First-principles data

Task: estimate the GGA-PBEsol result for MnPtAs (F-43m).
Answer: electronic density of states near the Fermi level (within about 0.2 eV) 0.284 states/eV per atom, average Fermi velocity 6.199 10⁵ m/s, spin polarisation near the Fermi level 77.19 % and largest local spin magnetic moment μ_spin 3.708 μB

Task: estimate the DFT-LDA result for RuSi (P63/mmc) (initial structure: NiAs type).
Answer: electronic density of states near the Fermi level (within about 0.2 eV) 0.530 states/eV per atom and total energy with respect to the P213 structure 267.6 meV/atom

Q: What does DFT-LDA give for LiPdIn2 (Fm-3m)?
A: The electronic density of states near the Fermi level (within about 0.2 eV) is 0.251 states/eV per atom and the average Fermi velocity is 10.66 10⁵ m/s.

Task: estimate the GGA-PBEsol result for LaAu3SiAl (P2/m) (-4.5% strain along [100], no Poisson relaxation).
Answer: electronic density of states near the Fermi level (within about 0.2 eV) 0.341 states/eV per atom, ΔE vs. the undeformed cell 25.17 meV/atom and axial stress under uniaxial loading (tensile positive) -10.03 GPa

Task: estimate the rSCAN result for GaAlNSb (P3m1).
Answer: electronic density of states near the Fermi level (within about 0.2 eV) 0.217 states/eV per atom and average Fermi velocity 9.400 10⁵ m/s

Q: What does WC give for ZrTi3Si3Ge (Pm) ((001) in-plane biaxial strain of -2.25%)?
A: The electronic density of states near the Fermi level (within about 0.2 eV) is 0.322 states/eV per atom.

Task: estimate the GFN1-xTB (tight binding) result for CSi7 (Cm) ((001) in-plane biaxial strain of +1.5%).
Answer: electronic density of states near the Fermi level (within about 0.2 eV) 0.044 states/eV per atom, ΔE vs. the undeformed cell 4.616 meV/atom and average in-plane normal stress (+ tensile, − compressive) 2.542 GPa

Task: estimate the GGA-PBEsol result for Mn3Fe2Ni5 (P4/mmm).
Answer: electronic density of states near the Fermi level (within about 0.2 eV) 0.949 states/eV per atom, spin polarisation near the Fermi level -62.66 % and largest local spin magnetic moment μ_spin 3.513 μB

Q: What does GGA-PBEsol give for PtNi5Si3 (Amm2) (+1.2% biaxial strain in the (001) plane)?
A: The electronic density of states near the Fermi level (within about 0.2 eV) is 0.268 states/eV per atom, the ΔE vs. the undeformed cell is 2.341 meV/atom and the average in-plane normal stress (+ tensile, − compressive) is 2.803 GPa.

Q: What does GGA-PBEsol give for Ba2NbTiO6 (P4/mmm) (under +5.4% shear between [100] and [001])?
A: The electronic density of states near the Fermi level (within about 0.2 eV) is 0.199 states/eV per atom, the ΔE vs. the undeformed cell is 12.58 meV/atom and the τ is 5.700 GPa.

Q: What does rSCAN give for CdSnS2 (P4/nmm)?
A: The electronic density of states near the Fermi level (within about 0.2 eV) is 0.195 states/eV per atom.

Q: What does GGA-PBE give for KNaSn7 (P3m1) (remark: doubtful)?
A: The electronic density of states near the Fermi level (within about 0.2 eV) is 0.331 states/eV per atom.

Task: estimate the GGA-PBEsol result for Co7Pd3 (P3m1).
Answer: electronic density of states near the Fermi level (within about 0.2 eV) 0.928 states/eV per atom, spin polarisation near the Fermi level -67.19 % and largest local spin magnetic moment μ_spin 1.889 μB

Q: What does GGA-PBE give for ScZrPt4 (F-43m)?
A: The electronic density of states near the Fermi level (within about 0.2 eV) is 0.691 states/eV per atom.

Q: What does AM05 give for CsCl-type RuAl ((111) in-plane biaxial strain of +0.75%)?
A: The electronic density of states near the Fermi level (within about 0.2 eV) is 0.786 states/eV per atom, the average Fermi velocity is 5.610 10⁵ m/s, the ΔE vs. the undeformed cell is 2.172 meV/atom and the average in-plane normal stress (+ tensile, − compressive) is 3.354 GPa.

Q: What does PBE+D3(BJ) give for Ta2WS6 (Cm) ((001) in-plane biaxial strain of -2%)?
A: The electronic density of states near the Fermi level (within about 0.2 eV) is 0.542 states/eV per atom, the ΔE vs. the undeformed cell is 13.05 meV/atom and the average in-plane normal stress (+ tensile, − compressive) is -5.798 GPa.